DFT results

Task: estimate the HSE result for the (110) surface of SrSiAs2 (space group I-42d) (5.0 Å film).
Answer: electron affinity χ 2.9 eV